Calculated properties

## extra H atom at an interstitial site near the amorphous Al₂O₃/amorphous In₃GaZn₂O₈ interface, 0.5 Å into the amorphous Al2O3 from interface 2, bonded to 1 O at charge +1, bonded to 1 In + 1 Zn at charge -1
r2SCAN results
remark: one site in one model; shallow levels aren't counted; its depth differs with its charge
thermodynamically stable charge state for all Fermi levels in the gap of amorphous In₃GaZn₂O₈: 1 e

## an O vacancy near the interface of amorphous HfO2 on amorphous In3GaZn2O8, 3.4 Å into the amorphous HfO2 from interface 1, at a site bonded to 3 Hf
TASK results
remark: one site in one model; shallow levels aren't counted; the defect moves or rebonds away from this site; a lower structure may be missing
thermodynamically stable charge state for all Fermi levels in the gap of amorphous In₃GaZn₂O₈: 2 e